r²SCAN+D3(BJ) gives PtTe (R-3m) (-3.6% biaxial strain parallel to (10-10), zero out-of-plane strain) a density of states within about 0.2 eV of the Fermi level of 0.441 states/eV per atom, a mean Fermi velocity of 9.022 10⁵ m/s, an energy relative to the unstrained cell of 32.83 meV/atom and a mean in-plane stress, positive in tension of -7.148 GPa.